DFT results

4H-SiC, vanadium-on-Si substitution, 2a site, CN = 4 (C), d_avg = 1.88 Å by HSE06 -> nearest-neighbour V–C distance, charge state +1 1.91 angstrom, displacement of V from the lattice site in charge state +1 0.03 angstrom, nearest-neighbour V–C distance, charge state 0 1.95 angstrom, displacement of V from the lattice site in charge state 0 0.05 angstrom
cubic diamond (C), vanadium on a lattice site by HSE06 -> nearest-neighbour V–C distance, charge state +1 1.74 angstrom, displacement of V from the lattice site in charge state +1 0.54 angstrom, nearest-neighbour V–C distance, charge state 0 1.78 angstrom, displacement of V from the lattice site in charge state 0 0.06 angstrom, nearest-neighbour V–C distance, charge state -1 1.80 angstrom, displacement of V from the lattice site in charge state -1 0.02 angstrom